We ran PBEsol on LiNbIrAl (F-43m, No. 216) and found that its modulus of rigidity (Hill average) is 99.12 GPa, its Hill-averaged Young's modulus is 251.3 GPa, its C<sub>11</sub> is 263.6 GPa, its C<sub>12</sub> is 138.9 GPa, its C<sub>44</sub> is 135.3 GPa and its Poisson's ratio (Voigt–Reuss–Hill average) is 0.268.

When BaZn<sub>2</sub>O<sub>3</sub> (Immm, No. 71) is calculated with rigid-ion Morse (force field) (remark: doubtful: it relaxed to a cell whose proportions differ from the given one's by over 8%), the modulus of rigidity (Hill average) is 49.67 GPa, the Hill-averaged Young's modulus is 131.2 GPa, the Poisson's ratio (Voigt–Reuss–Hill average) is 0.320, the longitudinal wave speed c<sub>L</sub> in a polycrystal is 5.260 km s⁻¹, the transverse wave speed c<sub>T</sub> in a polycrystalline solid is 2.704 km s⁻¹ and the elastic Debye temperature θ<sub>D</sub> is 384.6 K.

When PCl<sub>2</sub> (P-1, No. 2) is calculated with PET-OMAD-S+D3(BJ) (machine-learned potential), the modulus of rigidity (Hill average) is 7.02 GPa, the Hill-averaged Young's modulus is 17.23 GPa and the Poisson's ratio (Voigt–Reuss–Hill average) is 0.227.

When VGe<sub>2</sub> (vanadium digermanide) (I4/mmm, No. 139) is calculated with PET-OMAD-S (machine-learned potential), the modulus of rigidity (Hill average) is 99.67 GPa, the Hill-averaged Young's modulus is 241.4 GPa, the structural energy difference relative to the Fddd form is 46.51 meV per atom, the Poisson's ratio (Voigt–Reuss–Hill average) is 0.211, the longitudinal wave speed c<sub>L</sub> in a polycrystal is 5.981 km s⁻¹ and the transverse wave speed c<sub>T</sub> in a polycrystalline solid is 3.620 km s⁻¹.

When CoGeO<sub>3</sub> (cobalt metagermanate) (R32, No. 155) is calculated with rigid-ion Morse (force field), the modulus of rigidity (Hill average) is 90.98 GPa, the Hill-averaged Young's modulus is 234.9 GPa, the C<sub>11</sub> is 310.7 GPa, the C<sub>12</sub> is 133.4 GPa, the C<sub>13</sub> is 100.8 GPa and the C<sub>33</sub> is 395.2 GPa.

We ran SevenNet-l3i5 (machine-learned potential) on SrMnWO<sub>6</sub> (P312, No. 149) and found that its modulus of rigidity (Hill average) is 39.77 GPa, its Hill-averaged Young's modulus is 104.2 GPa, its C<sub>11</sub> is 194.5 GPa, its C<sub>12</sub> is 92.87 GPa, its C<sub>13</sub> is 51.46 GPa and its C<sub>33</sub> is 102.6 GPa.

We ran SevenNet-l3i5 (machine-learned potential) on RuNi<sub>6</sub>Cu<sub>5</sub> (Immm, No. 71) and found that its modulus of rigidity (Hill average) is 62.31 GPa, its Hill-averaged Young's modulus is 167.0 GPa, its Poisson's ratio (Voigt–Reuss–Hill average) is 0.340, its longitudinal wave speed c<sub>L</sub> in a polycrystal is 5.239 km s⁻¹, its transverse wave speed c<sub>T</sub> in a polycrystalline solid is 2.577 km s⁻¹ and its elastic Debye temperature θ<sub>D</sub> is 383.1 K.

We ran SevenNet-l3i5 (machine-learned potential) on ScIn<sub>2</sub>Te<sub>4</sub> (Imma, No. 74) and found that its modulus of rigidity (Hill average) is 8.90 GPa, its Hill-averaged Young's modulus is 24.24 GPa, its Poisson's ratio (Voigt–Reuss–Hill average) is 0.362, its longitudinal wave speed c<sub>L</sub> in a polycrystal is 2.769 km s⁻¹, its transverse wave speed c<sub>T</sub> in a polycrystalline solid is 1.288 km s⁻¹ and its elastic Debye temperature θ<sub>D</sub> is 132.4 K.

We ran PET-OMat-S (machine-learned potential) on RbKAuAs (P21/m) and found that its modulus of rigidity (Hill average) is 7.76 GPa, its Hill-averaged Young's modulus is 20.32 GPa, its Poisson's ratio (Voigt–Reuss–Hill average) is 0.309, its longitudinal wave speed c<sub>L</sub> in a polycrystal is 2.368 km s⁻¹, its transverse wave speed c<sub>T</sub> in a polycrystalline solid is 1.245 km s⁻¹ and its elastic Debye temperature θ<sub>D</sub> is 129.4 K.

When ScAgTe<sub>2</sub> (P3m1, No. 156) is calculated with PBEsol, the modulus of rigidity (Hill average) is 14.59 GPa, the Hill-averaged Young's modulus is 40.23 GPa, the C<sub>11</sub> is 74.41 GPa, the C<sub>12</sub> is 40.10 GPa and the C<sub>13</sub> is 46.90 GPa.

When ordered Mg<sub>0.25</sub>Hg<sub>0.75</sub>Se<sub>0.75</sub>Te<sub>0.25</sub> (Amm2, No. 38) is calculated with PET-OMat-S (machine-learned potential), the modulus of rigidity (Hill average) is 13.85 GPa, the Hill-averaged Young's modulus is 37.13 GPa, the Poisson's ratio (Voigt–Reuss–Hill average) is 0.341, the longitudinal wave speed c<sub>L</sub> in a polycrystal is 2.955 km s⁻¹, the transverse wave speed c<sub>T</sub> in a polycrystalline solid is 1.453 km s⁻¹ and the elastic Debye temperature θ<sub>D</sub> is 154.1 K.

We ran MACE-MPA-0 (machine-learned potential) on ZrSn3S4Te4 (C2) and found that its modulus of rigidity (Hill average) is 12.94 GPa, its Hill-averaged Young's modulus is 33.07 GPa, its Poisson's ratio (Voigt–Reuss–Hill average) is 0.278, its longitudinal wave speed c<sub>L</sub> in a polycrystal is 2.873 km s⁻¹, its transverse wave speed c<sub>T</sub> in a polycrystalline solid is 1.593 km s⁻¹ and its elastic Debye temperature θ<sub>D</sub> is 171.1 K.